Calculated properties

amorphous Al2O3 (7.2 F nm⁻²), reaction Al* + 3 F* + CH3OH(g) → Al vacancy + AlF2(OCH3)(g) + HF(g) at a top Al atom (originally bonded to 2 O and 2 F), 1.11 nm² cell; HSE06-D3(BJ)//r2SCAN+rVV10 (remark: r2SCAN+rVV10 missed its lab check on which materials etch; one patch of a glass that a learned potential made; the surface is metastable, as it has a lower form); overall energy of reaction per atom etched 3.67 eV
α-AlF3(01-12) at the pentacoordinated surface site, reaction Al* + 3 F* + H2(g) → Al vacancy + AlHF2(g) + HF(g) at a top Al atom (originally bonded to 5 F), 1.92 nm² cell; rev-vdW-DF2//r2SCAN+rVV10 (remark: r2SCAN+rVV10 missed its lab check on which materials etch); overall energy of reaction per atom etched 6.28 eV